Computed values

a-Ga2O3, Ga atom (neighbours O at 1.88, 1.91, 1.95, 1.95 and 2.06 Å; nearest metal Ga at 2.87 Å; 3.17 Å from the defect) at interstitial H (charge 0; as unbonded H; nearest metals Ga at 2.6 Å, Ga at 2.9 Å, Ga at 2.9 Å, Ga at 2.9 Å and Ga at 3.0 Å) by HSE06 on r2SCAN geometries (remark: a learned potential made the glass; the structure isn't a minimum in HSE06; this method's Ga and In couplings were 30 to 70% too small in two measured radicals; the isotropic part lacks core polarization; this form is never the stable one in HSE06) → A_iso(⁶⁹Ga) -8.6 MHz, smallest-magnitude principal component of the ⁶⁹Ga HFC tensor -8.1 MHz, gallium-69 principal hyperfine parameter A of intermediate magnitude -8.8 MHz, largest-magnitude principal value of the ⁶⁹Ga hyperfine tensor -8.9 MHz
a-InGaZnO4 (cooling rate 270 K/ps), Ga atom (neighbours O at 1.81, 1.87 and 1.89 Å; nearest metal In at 2.93 Å; 2.34 Å from the defect) with the most spin in its sphere at an O vacancy holding one H (charge 0; as H on metal; the missing O was bonded to 1 In, 1 Ga and 2 Zn; nearest metals Zn at 1.7 Å, In at 2.1 Å, Ga at 2.3 Å, Zn at 2.4 Å and In at 3.4 Å) by HSE06 on r2SCAN geometries (remark: not checked against measurements; a learned potential made the glass; it may ionize in a larger cell; this method's Ga and In couplings were 30 to 70% too small in two measured radicals; the isotropic part lacks core polarization; this form is never the stable one in HSE06) → A_iso(⁶⁹Ga) 1466 MHz, smallest-magnitude principal component of the ⁶⁹Ga HFC tensor 1407 MHz, gallium-69 principal hyperfine parameter A of intermediate magnitude 1412 MHz, largest-magnitude principal value of the ⁶⁹Ga hyperfine tensor 1579 MHz
amorphous Ga-Zn mixed oxide with a molar Ga-to-Zn ratio of 5:1, Ga atom (neighbours O at 1.88, 1.88, 2.03 and 2.06 Å; nearest metal Ga at 2.85 Å; 2.18 Å from the defect) with the most spin in its sphere at an O vacancy holding two H (charge +1; as one H on metal and a hydroxyl; the missing O was bonded to 3 Ga; nearest metals Ga at 1.8 Å, Ga at 1.9 Å, Ga at 2.3 Å, Zn at 2.8 Å and Ga at 3.0 Å) by r2SCAN (remark: not checked against measurements; a learned potential made the glass; this method's Ga and In couplings were 30 to 70% too small in two measured radicals; the isotropic part lacks core polarization; this form is never the stable one in HSE06) → A_iso(⁶⁹Ga) 2879 MHz, smallest-magnitude principal component of the ⁶⁹Ga HFC tensor 2811 MHz, gallium-69 principal hyperfine parameter A of intermediate magnitude 2814 MHz, largest-magnitude principal value of the ⁶⁹Ga hyperfine tensor 3012 MHz
amorphous Ga-Zn mixed oxide with a molar Ga-to-Zn ratio of 1:1, Ga atom (neighbours O at 1.82, 1.83, 1.86 and 1.90 Å; nearest metal Ga at 3.10 Å; 4.42 Å from the defect) at an O vacancy holding one H (charge 0; as H on metal; the missing O was bonded to 2 Ga and 1 Zn; nearest metals Ga at 1.6 Å, Ga at 1.9 Å, Zn at 2.5 Å, Zn at 3.0 Å and Zn at 3.3 Å) by r2SCAN (remark: not checked against measurements; a learned potential made the glass; this method's Ga and In couplings were 30 to 70% too small in two measured radicals; the isotropic part lacks core polarization; this form is never the stable one in HSE06) → A_iso(⁶⁹Ga) 23.9 MHz, smallest-magnitude principal component of the ⁶⁹Ga HFC tensor 22.5 MHz, gallium-69 principal hyperfine parameter A of intermediate magnitude 22.9 MHz, largest-magnitude principal value of the ⁶⁹Ga hyperfine tensor 26.5 MHz
amorphous Ga-Zn mixed oxide with a molar Ga-to-Zn ratio of 2:1, Ga atom (neighbours O at 1.79, 1.85, 1.88 and 1.90 Å; nearest metal Zn at 3.05 Å; 7.38 Å from the defect) at an O vacancy holding one H (charge 0; as H on metal; the missing O was bonded to 2 Ga and 2 Zn; nearest metals Zn at 1.7 Å, Ga at 2.1 Å, Zn at 2.4 Å, Ga at 2.5 Å and Ga at 3.5 Å) by HSE06 on r2SCAN geometries (remark: not checked against measurements; a learned potential made the glass; this method's Ga and In couplings were 30 to 70% too small in two measured radicals; the isotropic part lacks core polarization; this form is never the stable one in HSE06) → A_iso(⁶⁹Ga) 91.0 MHz, smallest-magnitude principal component of the ⁶⁹Ga HFC tensor 87.0 MHz, gallium-69 principal hyperfine parameter A of intermediate magnitude 88.0 MHz, largest-magnitude principal value of the ⁶⁹Ga hyperfine tensor 98.0 MHz
amorphous phase of In-Ga-Zn-O with 1:3:2 cation stoichiometry, Ga atom (neighbours O at 1.78, 1.80 and 1.86 Å; nearest metal Ga at 2.97 Å; 1.76 Å from the defect) at an O vacancy (charge +1; the missing O was bonded to 1 In and 3 Ga; nearest metals Ga at 1.6 Å, Ga at 1.8 Å, Ga at 2.3 Å, In at 2.4 Å and Ga at 3.2 Å) by r2SCAN (remark: not checked against measurements; a learned potential made the glass; this method's Ga and In couplings were 30 to 70% too small in two measured radicals; the isotropic part lacks core polarization; this form is never the stable one in HSE06) → A_iso(⁶⁹Ga) 599 MHz, smallest-magnitude principal component of the ⁶⁹Ga HFC tensor 548 MHz, gallium-69 principal hyperfine parameter A of intermediate magnitude 551 MHz, largest-magnitude principal value of the ⁶⁹Ga hyperfine tensor 698 MHz
amorphous In-Ga mixed oxide with a molar In-to-Ga ratio of 1:5, Ga atom (neighbours O at 1.80, 1.84 and 1.91 Å; nearest metal Ga at 2.77 Å; 1.78 Å from the defect) with the most spin in its sphere at an O vacancy (charge +1; the missing O was bonded to 3 Ga; nearest metals Ga at 1.7 Å, Ga at 1.8 Å, Ga at 2.3 Å, Ga at 2.7 Å and Ga at 3.4 Å) by r2SCAN (remark: not checked against measurements; a learned potential made the glass; the structure isn't a minimum in HSE06; this method's Ga and In couplings were 30 to 70% too small in two measured radicals; the isotropic part lacks core polarization; this form is never the stable one in HSE06) → A_iso(⁶⁹Ga) 1399 MHz, smallest-magnitude principal component of the ⁶⁹Ga HFC tensor 1343 MHz, gallium-69 principal hyperfine parameter A of intermediate magnitude 1346 MHz, largest-magnitude principal value of the ⁶⁹Ga hyperfine tensor 1507 MHz
amorphous phase of In-Ga-Zn-O with 1:4:1 cation stoichiometry, metal with the most spin at an O vacancy holding one H (charge 0; with one electron trapped on metals) by LAK on r2SCAN geometries (remark: not checked against measurements; a learned potential made the glass; the isotropic part lacks core polarization; such forms are almost never the stable ones; most sites may ionize in a larger cell) → isotropic ⁶⁹Ga hyperfine coupling (mean over 7 sites where that is Ga) 2499 MHz, isotropic ⁶⁹Ga hyperfine coupling (lowest of 7 sites where that is Ga) 1219 MHz, isotropic ⁶⁹Ga hyperfine coupling (highest of 7 sites where that is Ga) 4015 MHz, scatter (1σ) of the isotropic ⁶⁹Ga hyperfine coupling (over 7 sites where that is Ga) 877 MHz, isotropic ⁶⁹Ga hyperfine coupling (mean over the 3 sites where it's bonded to 3 O) 1814 MHz, isotropic ⁶⁹Ga hyperfine coupling (mean over the 3 sites where it's bonded to 4 O) 3148 MHz